Relaxed structures from a DFT study of interstitial C near the interface of nitrided SiO2 on 4H-SiC(11-20)

They can include metastable forms and reference structures, such as a clean host or a free molecule. Learned potentials proposed many of the starting structures, and made any amorphous part.

A periodic cell (C69H4N12O60Si107, charge -2), relaxed in r2SCAN:
252
Lattice="10.6618 0 0 0 10.0772 0 0.2082 1.0451 27.3764" pbc="T T T"
C 2.704 2.172 0.535
Si 2.621 0.202 0.587
Si 0.926 2.905 0.621
Si 7.992 0.441 0.732
Si 9.908 5.404 0.733
Si 6.203 7.851 0.701
C 6.285 9.725 0.707
Si 6.23 2.891 0.767
Si 4.576 5.327 0.793
Si 0.924 7.863 0.77
N 7.819 2.19 0.928
N 6.195 4.64 0.917
N 0.841 4.67 0.864
N 4.63 7.077 0.916
N 9.997 7.159 0.917
N 0.989 9.63 0.857
C 0.02 2.154 2.137
C 3.6 9.693 2.136
Si 0.058 0.265 2.17
Si 5.355 0.295 2.201
C 5.325 2.177 2.245
Si 3.559 2.774 2.181
Si 8.888 2.805 2.189
C 3.564 4.673 2.232
C 8.914 4.692 2.179
Si 1.801 5.3 2.204
Si 7.149 5.312 2.213
C 1.865 7.181 2.226
C 7.195 7.2 2.159
Si 3.637 7.788 2.206
Si 8.967 7.828 2.188
C 8.943 9.729 2.165
Si 2.706 0.244 3.711
Si 8.055 0.27 3.74
C 2.678 2.145 3.725
Si 0.901 2.776 3.722
Si 6.288 7.823 3.732
C 0.925 9.711 3.745
C 6.271 9.716 3.733
C 8.044 2.172 3.765
Si 6.251 2.791 3.764
C 0.92 4.668 3.758
C 6.266 4.685 3.773
Si 4.476 5.299 3.767
Si 9.808 5.306 3.75
C 4.507 7.2 3.767
C 9.822 7.208 3.759
Si 0.95 7.818 3.756
Si 0.049 0.259 5.284
Si 5.382 0.26 5.276
C 5.367 2.155 5.296
C 10.698 2.154 5.284
Si 3.585 2.772 5.275
Si 8.924 2.781 5.299
C 3.592 4.661 5.299
C 8.926 4.67 5.295
Si 1.817 5.293 5.287
Si 7.153 5.303 5.297
C 1.835 7.19 5.289
C 7.168 7.197 5.277
Si 3.612 7.819 5.288
Si 8.942 7.822 5.289
C 3.602 9.707 5.267
C 8.934 9.709 5.283
C 2.706 2.149 6.827
C 8.037 2.153 6.842
Si 0.931 2.773 6.822
Si 6.259 2.778 6.83
C 0.935 4.661 6.83
C 6.267 4.666 6.836
Si 4.49 5.293 6.828
Si 9.824 5.297 6.827
C 4.501 7.189 6.824
C 9.834 7.19 6.822
Si 0.948 7.814 6.82
Si 6.277 7.817 6.813
C 0.941 9.702 6.829
C 6.27 9.704 6.816
Si 2.716 10.333 6.816
Si 8.047 10.335 6.823
C 1.842 7.184 8.349
C 7.173 7.187 8.345
C 5.375 2.149 8.367
C 10.708 2.145 8.367
Si 3.599 2.772 8.368
Si 8.932 2.771 8.377
C 3.604 4.659 8.366
C 8.937 4.659 8.369
Si 1.829 5.29 8.359
Si 7.163 5.295 8.364
Si 3.616 7.812 8.358
Si 8.948 7.811 8.353
C 3.609 9.701 8.358
C 8.943 9.699 8.36
Si 5.385 10.331 8.352
Si 10.718 10.329 8.372
C 2.711 2.142 9.918
C 8.042 2.144 9.921
Si 0.931 2.762 9.907
Si 6.266 2.771 9.9
C 0.942 4.651 9.899
C 6.278 4.66 9.904
Si 4.502 5.289 9.895
Si 9.828 5.283 9.904
C 4.517 7.185 9.892
C 9.846 7.178 9.883
Si 0.962 7.804 9.885
Si 6.292 7.81 9.881
C 0.952 9.692 9.919
C 6.283 9.697 9.884
Si 2.726 10.323 9.908
Si 8.059 10.327 9.902
C 10.708 2.132 11.447
C 5.386 2.152 11.434
C 3.628 4.659 11.433
Si 1.841 5.271 11.425
Si 7.16 5.289 11.442
C 1.86 7.178 11.403
C 7.19 7.186 11.409
Si 3.642 7.803 11.433
Si 8.977 7.804 11.419
C 8.95 9.696 11.439
Si 5.408 10.327 11.418
Si 3.597 2.768 11.458
Si 8.925 2.751 11.47
C 8.933 4.645 11.454
C 3.622 9.699 11.451
Si 10.728 10.311 11.47
C 9.902 7.171 12.949
C 2.677 2.14 13.038
Si 0.901 2.719 13.013
Si 6.259 2.768 12.992
C 0.943 4.624 12.974
C 6.279 4.66 13.026
Si 4.494 5.287 12.992
Si 9.855 5.283 12.966
C 4.569 7.17 12.989
Si 1.008 7.789 12.959
Si 6.334 7.798 12.969
C 6.308 9.693 12.957
Si 2.723 10.333 13.004
Si 8.083 10.299 13.009
C 8.029 2.127 13.05
C 0.968 9.676 13.066
N 2.03 7.102 14.219
N 10.588 1.996 14.328
N 5.24 2.131 14.274
N 3.506 4.617 14.304
N 7.339 7.136 14.269
N 9.026 9.577 14.342
Si 1.898 5.368 14.403
Si 8.953 7.815 14.43
Si 5.377 10.441 14.395
Si 9.007 2.763 14.548
Si 3.652 2.863 14.469
Si 7.254 5.379 14.48
Si 3.609 7.808 14.452
C 3.672 9.674 14.483
C 9.016 4.669 14.562
Si 10.621 10.315 14.554
H 3.156 10.016 15.39
O 6.387 10.076 15.598
O 0.943 5.159 15.722
O 9.665 7.115 15.736
H 8.425 2.263 15.812
O 6.476 4.941 15.828
O 4.231 7.239 15.835
Si 10.006 5.507 15.94
O 3.125 2.496 15.978
O 0.488 9.827 16.036
O 4.147 4.63 17.106
Si 5.724 5.01 17.243
Si 6.367 9.929 17.189
Si 3.311 3.28 17.409
O 9.604 5.097 17.44
Si 4.574 7.534 17.388
O 5.049 9.07 17.537
O 7.673 9.175 17.71
Si 0.542 9.955 17.678
O 6.395 1.332 17.784
O 5.774 6.523 17.802
O 0.352 1.446 17.961
O 1.88 3.545 18.065
O 6.389 3.93 18.233
O 3.279 7.269 18.305
O 1.963 9.462 18.271
O 4.201 2.443 18.479
O 10.067 9.148 18.509
Si 5.806 2.498 18.711
Si 0.895 2.598 18.951
Si 9.919 4.997 19.041
Si 8.549 9.224 19.073
Si 2.703 8.423 19.297
O 10.266 3.453 19.386
O 0.506 5.926 19.45
O 8.606 5.445 19.882
O 8.27 10.576 19.936
O 8.088 7.992 19.986
O 4.04 9.023 19.987
O 1.727 1.955 20.151
O 6.266 2.258 20.218
O 1.74 7.901 20.457
Si 0.879 6.592 20.949
Si 8.538 6.728 20.892
Si 7.16 1.121 20.955
O 10.016 7.056 21.441
Si 4.554 9.627 21.391
O 6.139 10.006 21.368
O 3.719 0.889 21.575
Si 2.353 1.735 21.626
O 7.474 6.502 22.09
O 7.905 1.865 22.176
O 2.793 3.078 22.346
C 1.39 5.558 22.295
O 1.207 0.924 22.441
O 9.368 4.135 22.517
O 4.278 8.556 22.561
Si 8.137 3.222 23.044
O 6.781 4.125 23.005
O 2.495 5.304 23.101
Si 10.676 4.869 23.227
Si 6.758 5.716 23.334
O 5.27 6.314 23.581
Si 2.409 3.658 23.856
Si 4.922 7.876 23.869
O 6.375 8.553 24.083
Si 1.278 10.99 24.068
O 0.773 3.791 24.163
O 10.131 5.989 24.259
O 1.922 9.581 24.546
O 2.295 2.033 24.568
O 8.494 2.791 24.573
O 10.408 11.008 24.592
O 7.561 5.884 24.746
O 7.791 10.451 24.922
O 3.559 4.032 25.01
O 8.889 8.102 25.003
Si 9.013 1.394 25.194
Si 8.991 6.497 25.206
O 4.029 8.227 25.186
Si 7.5 8.899 25.16
Si 2.852 9.174 25.778
Si 3.996 4.081 26.532
O 6.969 8.461 26.629
O 9.333 6.094 26.742
O 3.405 10.467 26.668
O 9.152 1.376 26.805
O 5.551 3.541 26.815
H 0.381 3.643 26.77
O 1.885 8.372 26.815
O 4.086 5.694 26.877
H 5.954 11.112 27.19

A periodic cell (C69H4N12O60Si107, charge +2), relaxed in r2SCAN:
252
Lattice="10.6618 0 0 0 10.0772 0 0.2082 1.0451 27.3764" pbc="T T T"
Si 2.626 0.195 0.619
C 2.711 2.162 0.585
Si 0.929 2.893 0.699
Si 9.946 5.417 0.694
Si 6.189 7.846 0.726
C 6.297 9.715 0.709
Si 8.008 0.419 0.753
Si 6.263 2.88 0.79
N 0.866 4.66 0.849
Si 4.593 5.329 0.817
Si 0.92 7.872 0.779
N 7.851 2.172 0.902
N 6.212 4.633 0.9
N 4.617 7.075 0.914
N 9.998 7.165 0.902
N 0.995 9.636 0.855
C 8.93 4.686 2.12
C 3.614 9.682 2.131
Si 0.069 0.257 2.194
Si 5.371 0.285 2.213
C 0.031 2.144 2.171
C 5.344 2.168 2.246
Si 3.582 2.77 2.233
Si 8.903 2.796 2.189
C 3.58 4.665 2.236
Si 1.815 5.293 2.212
Si 7.163 5.305 2.209
C 1.868 7.175 2.211
C 7.2 7.192 2.152
Si 3.638 7.778 2.222
Si 8.973 7.82 2.195
C 8.958 9.72 2.168
Si 2.715 0.236 3.725
Si 8.064 0.265 3.748
C 2.69 2.134 3.741
Si 0.915 2.769 3.75
Si 9.82 5.299 3.734
Si 6.293 7.816 3.742
C 0.936 9.7 3.748
C 6.281 9.707 3.734
C 8.057 2.167 3.755
Si 6.268 2.785 3.773
C 0.932 4.662 3.752
C 6.282 4.678 3.763
Si 4.492 5.293 3.781
C 4.512 7.193 3.772
C 9.827 7.199 3.753
Si 0.953 7.808 3.762
Si 0.058 0.25 5.294
Si 5.391 0.251 5.281
C 0.047 2.144 5.29
C 5.379 2.146 5.292
Si 3.599 2.763 5.29
Si 8.937 2.773 5.297
C 3.602 4.652 5.3
C 8.937 4.662 5.275
Si 1.826 5.285 5.294
Si 7.163 5.296 5.297
C 1.84 7.181 5.29
C 7.173 7.189 5.278
Si 3.617 7.809 5.3
Si 8.947 7.812 5.293
C 3.612 9.697 5.27
C 8.943 9.7 5.283
C 2.715 2.139 6.828
C 8.047 2.144 6.832
Si 0.94 2.764 6.828
Si 6.271 2.769 6.828
C 0.941 4.652 6.828
C 6.274 4.657 6.83
Si 4.497 5.285 6.834
Si 9.831 5.287 6.82
C 4.504 7.18 6.833
C 9.836 7.181 6.824
Si 0.95 7.803 6.827
Si 6.279 7.807 6.818
C 0.947 9.691 6.832
C 6.277 9.694 6.816
Si 2.721 10.324 6.821
Si 8.053 10.327 6.824
C 7.173 7.177 8.349
C 5.381 2.139 8.357
C 10.714 2.134 8.366
Si 3.607 2.762 8.368
Si 8.939 2.76 8.368
C 3.608 4.65 8.368
C 8.94 4.649 8.358
Si 1.832 5.28 8.363
Si 7.166 5.284 8.36
C 1.841 7.174 8.359
Si 3.616 7.801 8.368
Si 8.948 7.8 8.358
C 3.611 9.69 8.363
C 8.946 9.688 8.36
Si 5.388 10.323 8.351
Si 10.721 10.319 8.373
C 2.714 2.132 9.914
C 8.046 2.132 9.91
Si 0.936 2.751 9.904
Si 6.269 2.761 9.887
C 0.941 4.64 9.9
C 6.275 4.649 9.898
Si 4.502 5.279 9.897
Si 9.828 5.272 9.895
C 4.514 7.175 9.907
C 9.844 7.166 9.892
Si 0.959 7.79 9.894
Si 6.29 7.798 9.884
C 0.951 9.68 9.923
C 6.281 9.685 9.881
Si 2.725 10.314 9.908
Si 8.058 10.316 9.895
C 5.385 2.14 11.42
C 10.71 2.121 11.445
Si 3.598 2.758 11.447
C 3.621 4.649 11.439
C 8.928 4.632 11.441
Si 1.838 5.259 11.427
Si 7.156 5.279 11.429
C 1.854 7.166 11.423
C 7.185 7.175 11.416
Si 3.634 7.792 11.445
Si 8.971 7.791 11.422
C 8.947 9.682 11.438
Si 5.399 10.316 11.406
Si 8.926 2.739 11.454
C 3.614 9.688 11.457
Si 10.723 10.301 11.465
Si 9.848 5.268 12.943
C 6.295 9.678 12.948
C 2.672 2.132 13.034
C 8.024 2.109 13.032
Si 0.898 2.711 13.006
Si 6.26 2.761 12.964
C 0.936 4.614 12.983
C 6.267 4.649 13.009
Si 4.484 5.277 12.993
C 4.559 7.159 13.014
C 9.897 7.154 12.966
Si 1.007 7.771 12.979
Si 6.323 7.784 12.966
Si 2.718 10.327 13.002
Si 8.066 10.283 12.989
C 0.961 9.661 13.079
N 10.577 1.983 14.332
N 5.246 2.131 14.255
N 3.501 4.608 14.327
N 2.029 7.095 14.266
N 7.319 7.122 14.281
N 8.997 9.556 14.338
Si 3.661 2.853 14.44
Si 1.888 5.354 14.414
Si 7.235 5.362 14.448
Si 8.934 7.789 14.43
Si 5.369 10.449 14.362
Si 8.986 2.744 14.522
C 8.99 4.645 14.526
Si 3.611 7.814 14.471
C 3.67 9.679 14.489
Si 10.572 10.31 14.505
H 3.156 10.037 15.39
O 6.408 10.13 15.573
O 0.912 5.135 15.739
H 8.412 2.26 15.799
O 6.45 4.913 15.801
O 9.619 7.077 15.772
Si 9.964 5.459 15.879
O 4.264 7.353 15.905
O 3.189 2.449 15.974
O 0.356 9.825 16.07
Si 6.562 10.041 17.131
O 4.148 4.632 17.163
Si 5.734 5.014 17.216
Si 3.38 3.23 17.379
O 9.496 4.936 17.365
Si 4.753 7.618 17.405
O 8.025 9.46 17.575
Si 0.537 10.015 17.632
O 5.392 9.079 17.687
O 6.544 1.404 17.812
O 5.85 6.51 17.808
O 1.911 3.4 18.018
O 10.744 1.406 18.101
O 2.022 9.642 18.118
O 6.426 3.986 18.253
O 3.488 7.506 18.424
O 4.271 2.426 18.493
Si 5.879 2.546 18.703
O 10.217 8.963 18.808
Si 0.874 2.577 18.911
Si 9.888 5.064 18.912
O 0.305 6.314 19.001
Si 8.506 9.279 19.082
Si 2.846 8.739 19.206
O 10.49 3.665 19.487
O 7.826 7.977 19.73
Si 0.256 7.676 19.839
O 8.667 5.475 19.912
O 1.7 1.74 20.045
O 3.972 9.518 20.034
O 8.326 10.543 20.065
O 6.347 2.327 20.226
O 1.692 8.222 20.246
Si 8.4 6.84 20.744
Si 7.225 1.235 21.016
O 9.894 7.503 21.07
Si 2.319 1.763 21.508
Si 4.574 9.861 21.494
O 6.155 10.194 21.515
O 2.566 3.455 21.684
O 3.736 1.137 21.876
O 7.489 6.636 22.031
O 8.033 2.017 22.177
O 1.282 5.073 22.384
O 1.176 1.241 22.498
O 4.263 8.643 22.495
C 2.032 4.059 22.664
O 9.544 4.202 22.758
O 6.886 4.268 22.983
Si 8.192 3.32 23.13
Si 6.805 5.86 23.311
Si 10.638 5.1 23.522
O 5.273 6.385 23.524
Si 4.9 7.959 23.829
O 10.165 6.545 23.933
O 6.352 8.608 24.033
Si 1.006 10.927 24.078
O 10.106 10.887 24.386
O 1.868 9.646 24.471
Si 2.051 3.587 24.558
O 7.705 6.067 24.643
O 8.481 2.868 24.652
O 0.723 4.471 24.805
O 1.716 2.073 24.864
O 8.846 8.391 25.023
O 7.508 10.611 24.984
Si 9.071 6.808 25.138
O 3.944 8.278 25.091
Si 8.848 1.397 25.226
O 3.466 3.955 25.155
Si 7.368 9.028 25.199
Si 2.798 9.23 25.76
O 9.547 6.214 26.549
O 6.864 8.448 26.603
O 3.358 10.535 26.593
Si 4.026 4.073 26.699
O 9.159 1.306 26.788
O 5.571 3.528 26.821
O 1.827 8.418 26.756
H 0.371 3.558 26.88
O 4.103 5.697 26.875
H 5.963 1.038 27.199

A periodic cell (C69H4N12O60Si107, charge -1, net moment 1 μB), relaxed in r2SCAN:
252
Lattice="10.6618 0 0 0 10.0772 0 0.2082 1.0451 27.3764" pbc="T T T"
C 2.707 2.176 0.527
Si 2.623 0.206 0.581
Si 0.929 2.91 0.617
Si 7.996 0.445 0.728
Si 9.916 5.41 0.726
Si 6.202 7.856 0.698
C 6.288 9.729 0.702
Si 6.233 2.896 0.756
Si 4.578 5.333 0.786
Si 0.927 7.868 0.769
N 7.823 2.194 0.918
N 6.198 4.645 0.907
N 0.847 4.674 0.86
N 4.629 7.082 0.914
N 10 7.164 0.914
N 0.993 9.634 0.853
C 0.024 2.158 2.131
C 3.603 9.698 2.132
Si 0.061 0.269 2.164
Si 5.358 0.299 2.194
C 5.329 2.181 2.235
Si 3.564 2.778 2.173
Si 8.892 2.809 2.179
C 3.569 4.677 2.225
C 8.918 4.697 2.17
Si 1.805 5.305 2.2
Si 7.152 5.316 2.205
C 1.866 7.186 2.226
C 7.196 7.205 2.156
Si 3.638 7.792 2.203
Si 8.969 7.833 2.184
C 8.946 9.734 2.162
Si 2.709 0.25 3.705
Si 8.057 0.276 3.735
C 2.682 2.149 3.717
Si 0.905 2.78 3.715
Si 9.81 5.31 3.744
Si 6.288 7.827 3.729
C 0.928 9.715 3.741
C 6.274 9.721 3.728
C 8.048 2.177 3.757
Si 6.255 2.795 3.754
C 0.923 4.673 3.753
C 6.27 4.689 3.766
Si 4.48 5.303 3.762
C 4.507 7.205 3.767
C 9.822 7.213 3.758
Si 0.95 7.822 3.754
Si 0.052 0.264 5.28
Si 5.385 0.264 5.27
C 0.041 2.158 5.277
C 5.371 2.159 5.288
Si 3.589 2.775 5.266
Si 8.928 2.785 5.291
C 3.595 4.665 5.295
C 8.929 4.675 5.29
Si 1.818 5.297 5.285
Si 7.154 5.307 5.293
C 1.834 7.195 5.291
C 7.167 7.202 5.277
Si 3.613 7.822 5.288
Si 8.942 7.825 5.288
C 3.605 9.712 5.266
C 8.936 9.713 5.282
Si 2.717 0.26 6.813
Si 8.049 0.263 6.82
C 2.71 2.154 6.819
C 8.041 2.157 6.834
Si 0.934 2.777 6.815
Si 6.263 2.781 6.823
C 0.935 4.666 6.827
C 6.268 4.67 6.832
Si 4.49 5.297 6.826
Si 9.824 5.3 6.824
C 4.499 7.194 6.828
C 9.831 7.195 6.825
Si 0.946 7.817 6.821
Si 6.275 7.82 6.813
C 0.942 9.706 6.827
C 6.271 9.708 6.814
C 7.169 7.191 8.348
C 10.711 2.149 8.361
C 5.378 2.153 8.359
Si 3.601 2.775 8.363
Si 8.934 2.774 8.371
C 3.604 4.664 8.364
C 8.936 4.663 8.367
Si 1.827 5.293 8.36
Si 7.162 5.297 8.364
C 1.838 7.189 8.353
Si 3.614 7.815 8.362
Si 8.945 7.814 8.357
C 3.608 9.705 8.359
C 8.942 9.703 8.361
Si 5.386 10.336 8.351
Si 10.719 10.333 8.369
C 2.713 2.147 9.913
C 8.044 2.148 9.916
Si 0.933 2.765 9.903
Si 6.267 2.775 9.895
C 0.939 4.654 9.898
C 6.275 4.664 9.904
Si 4.499 5.292 9.897
Si 9.825 5.286 9.906
C 4.512 7.189 9.899
C 9.841 7.182 9.89
Si 0.958 7.806 9.889
Si 6.289 7.812 9.886
C 0.949 9.696 9.919
C 6.28 9.701 9.883
Si 2.726 10.328 9.909
Si 8.058 10.33 9.902
C 10.709 2.136 11.442
C 5.387 2.156 11.43
C 3.624 4.663 11.434
Si 1.837 5.274 11.429
Si 7.156 5.293 11.445
C 1.855 7.181 11.409
C 7.184 7.19 11.415
Si 3.636 7.806 11.442
Si 8.97 7.807 11.427
C 8.946 9.7 11.441
Si 5.404 10.331 11.419
Si 3.597 2.771 11.456
Si 8.924 2.754 11.468
C 8.929 4.649 11.456
C 3.618 9.703 11.454
Si 10.725 10.316 11.472
C 2.676 2.145 13.036
C 8.028 2.131 13.047
Si 0.899 2.723 13.012
Si 6.258 2.772 12.991
C 0.938 4.627 12.977
C 6.275 4.663 13.026
Si 4.49 5.291 12.997
Si 9.851 5.286 12.973
C 4.563 7.175 12.999
C 9.896 7.174 12.956
Si 1.003 7.792 12.967
Si 6.329 7.801 12.976
C 6.302 9.696 12.958
Si 2.719 10.337 13.008
Si 8.078 10.303 13.013
C 0.962 9.679 13.064
N 2.024 7.106 14.225
N 10.585 2 14.324
N 5.238 2.135 14.27
N 3.502 4.622 14.306
N 7.334 7.139 14.275
N 9.019 9.58 14.343
Si 1.895 5.371 14.408
Si 8.947 7.818 14.439
Si 5.371 10.446 14.397
Si 9.005 2.766 14.549
Si 3.651 2.868 14.47
Si 7.25 5.381 14.484
Si 3.602 7.814 14.465
C 3.665 9.681 14.487
C 9.012 4.672 14.57
Si 10.614 10.32 14.55
H 3.15 10.026 15.393
O 6.382 10.079 15.598
O 0.942 5.16 15.726
O 9.659 7.116 15.745
H 8.422 2.263 15.812
O 6.468 4.94 15.827
Si 10.007 5.51 15.949
O 4.214 7.255 15.856
O 3.128 2.5 15.98
O 0.477 9.831 16.03
O 4.147 4.638 17.116
Si 5.724 5.017 17.247
Si 6.378 9.941 17.189
Si 3.32 3.281 17.412
Si 4.586 7.546 17.403
O 9.63 5.104 17.46
O 5.065 9.081 17.556
O 7.689 9.188 17.7
Si 0.536 9.956 17.669
O 6.415 1.346 17.779
O 5.787 6.53 17.8
O 0.342 1.445 17.964
O 1.888 3.538 18.073
O 6.396 3.942 18.239
O 1.966 9.467 18.244
O 3.312 7.29 18.352
O 4.214 2.444 18.478
O 10.077 9.141 18.515
Si 5.819 2.506 18.709
Si 0.908 2.583 18.953
Si 9.941 4.989 19.057
Si 8.556 9.23 19.068
Si 2.714 8.469 19.296
O 10.293 3.45 19.414
O 0.543 5.902 19.486
O 8.642 5.452 19.907
O 8.279 10.578 19.939
O 8.088 7.995 19.976
O 4.011 9.128 19.996
O 1.751 1.929 20.144
O 6.277 2.264 20.217
O 1.745 7.945 20.46
Si 0.872 6.653 20.928
Si 8.546 6.748 20.895
Si 7.169 1.127 20.955
O 10.028 7.103 21.443
Si 4.557 9.669 21.413
O 6.146 10.019 21.377
Si 2.348 1.735 21.635
O 3.746 0.941 21.666
O 7.495 6.516 22.098
O 7.915 1.87 22.178
O 2.703 3.116 22.341
C 1.386 5.592 22.309
O 1.203 0.905 22.433
O 9.386 4.123 22.523
O 4.277 8.56 22.548
Si 8.137 3.223 23.047
O 6.793 4.14 23
O 2.478 5.348 23.059
Si 10.654 4.876 23.255
Si 6.766 5.73 23.335
O 5.274 6.322 23.573
Si 2.388 3.635 23.884
Si 4.924 7.886 23.86
O 6.375 8.563 24.073
Si 1.259 10.969 24.06
O 0.775 3.849 24.215
O 10.124 6.054 24.213
O 1.912 9.574 24.548
O 2.263 2.03 24.56
O 8.496 2.805 24.578
O 10.389 11.008 24.572
O 7.571 5.898 24.746
O 7.767 10.472 24.929
O 3.545 4.038 25.002
O 8.885 8.133 25.007
Si 9.002 1.4 25.196
Si 8.993 6.53 25.2
O 4.028 8.232 25.175
Si 7.488 8.918 25.16
Si 2.854 9.175 25.778
Si 3.996 4.087 26.529
O 6.957 8.464 26.622
O 9.362 6.102 26.72
O 3.405 10.475 26.657
O 9.16 1.375 26.804
O 5.552 3.548 26.803
H 0.38 3.648 26.769
O 1.892 8.373 26.818
O 4.087 5.7 26.867
H 5.957 1.04 27.184
